Calculated properties

β-Si3N4(0001) (6.0 NH2/nm², 6.0 NH/nm²), surface N atom (bonded to H and Si, and to Hf of the adsorbate; accepting an H bond from N; 0.1 Å above the adsorbate-free surface's top heavy atom) beside the adsorbed product of the step N-Hf(NEtMe)3* + NH3 → N-Hf(NH2)(NEtMe)2* + HNEtMe (earlier: Hf(NEtMe)4 binds at N-H and loses NEtMe as HNEtMe), adsorbed at a surface density of 0.67 × 10¹⁴ per cm² by r²SCAN on r²SCAN+rVV10 geometries (remark: the product may have lower forms) => ground-state q_Bader(N) -1.80 e, q_Bader(N) with the core hole (hole charge included) -1.47 e